First-principles data

trigonal Hf2N2S(0001) on top of hexagonal MoTe2(0001) by r²SCAN+rVV10 => separation work 0.574 J m-2, shortest interatomic distance across the interface 3.24 Å, interface dipole 0.839 eV
cubic ZnS(110)/fluorite CaF2(110) by r²SCAN+rVV10 with HSE06 band edges => VBO (ZnS relative to CaF2) 3.96 eV, CBO (ZnS relative to CaF2) -2.13 eV